PBEsol predicts that LiTiNO (space group #187) has a formation energy of -2.02 eV/atom.
r2SCAN predicts that Cu₃VS₃Te (space group #160) has a formation energy of -0.63 eV/atom.